demicheleite-(Cl) (BiSCl) (Pnma, #62) by PBE+D3(BJ) -> electron effective mass m* 0.79 m_e
Mg2Cd2ZnHgTe6 (C2, #5), -0.5% biaxial strain in the (100) plane by DFT (r2SCAN) -> electron effective mass m* 0.12 m_e
MgZn3O4 (I-42m, #121) by TPSS -> electron effective mass m* 0.21 m_e
Au3Cu5O4 (C2) by PBEsol+U+D3(BJ) -> electron effective mass m* 1.61 m_e
Ga3AlPAs3 (Cm, #8), +2.4% biaxial strain in the (010) plane, other dimensions held by DFT (PBEsol) -> electron effective mass m* 0.05 m_e
Sr2TiGeO6 (Fm-3m, #225), on the lattice of Sr2HfGeO6 by DFT (PBE) -> electron effective mass m* 0.46 m_e
GeZrO3 (Amm2, #38) by DFT (PBE) -> electron effective mass m* 0.60 m_e
SrZnSn2O6 (R3) by PW91+U -> electron effective mass m* 0.24 m_e
Cd2V2O7 (Fd-3m, #227), on the lattice of Cd2Ta2O7 by TPSS -> electron effective mass m* 0.75 m_e
anatase TiO2 (I41/amd, #141), +0.8% biaxial strain in the (100) plane by GFN1-xTB (tight binding) (remark: doubtful) -> electron effective mass m* 1.06 m_e; vs experiment: unstrained TiO2 (anatase, I41/amd): electron mass = 1 m_e (approximate)
CdSn2ZnO4 (P4mm, #99), at 6 GPa by PBE+D3(BJ) -> electron effective mass m* 0.53 m_e
Pb2TiSnO6 (Pmm2, #25), -0.5% uniaxial strain along [100] by DFT (PBE) -> electron effective mass m* 0.63 m_e